Computed values

crystal  symmetry  case  method  remark  defect formation energy [eV]
Sn7Ge4Si  P3m1  neutral Ge interstitial, 36-atom cell, from the pure elements  DFT-PBEsol  -  1.33
Cd5HgS3Se3  P3m1  neutral Va_Se center (next to 3 Cd and 1 Hg), 48-atom cell, from the pure elements  DFT-HSE06  -  2.18
LaZnF5  C2/c  neutral La vacancy, 28-atom cell, from the pure elements  r2SCAN+D3(BJ)  -  19.10
MoNb2S8Ta  Cm  neutral Ta_Nb center (site 1 of 2), 24-atom cell, from the pure elements  vdW-DF2  doubtful: it includes the strain energy of another functional's geometry  0.05
MnO8Rh2Te  P2/m  neutral Va_Rh center, 24-atom cell, from the pure elements  BEEF-vdW  doubtful: it includes the strain energy of another functional's geometry  2.74
LuO2Rb  P63/mmc  neutral Va_Lu center, 32-atom cell, from the pure elements  PET-OMat-S (machine-learned potential)  -  12.19
LaNbO8Zr2  I-4  neutral La_i center, 24-atom cell, from the pure elements  DFT-PBEsol  -  3.09
O9Sr3TaTi2  P-3m1  neutral Va_O center (next to 2 Ti), 30-atom cell, from the pure elements  DFT-PBEsol  -  6.28
Ru2Co3NiAl6  Pmmm  neutral Al-on-Co antisite (site 1 of 2), 24-atom cell, from the pure elements  DFT-r2SCAN  -  0.82
ordered W0.5Mo0.5Se0.5Te1.5  -  neutral Mo_W center in a sheet, 36-atom cell, from the pure elements  DFT-r2SCAN  -  -0.59
C3Hf2Mo2  P-1  neutral Va_C center (next to 3 Hf and 3 Mo), 35-atom cell, from the pure elements  PET-MAD-S 1.6 (machine-learned potential)  -  1.76
IrO4Rb4  C2/m  neutral O_i center, 36-atom cell, from the pure elements  SevenNet-l3i5 (machine-learned potential)  -  -0.85
AuBa2  I4/mmm  neutral Ba_i center, 27-atom cell, Ba-rich  DFT-PBEsol  -  2.17
lithium titanium pyrophosphate  P21  neutral Va_Ti center, 44-atom cell, from the pure elements  MACE-MPA-0 (machine-learned potential)  doubtful: a label or description may not fit the structure that was computed  3.59
NbPd14Sc  P4/mmm  neutral Va_Pd center (site 4 of 5), 32-atom cell, from the pure elements  MACE-MPA-0 (machine-learned potential)  -  1.59
K2NaAg3C6N6  P-31m  neutral Ag vacancy, 36-atom cell, from the pure elements  DFT-HSE06  -  2.65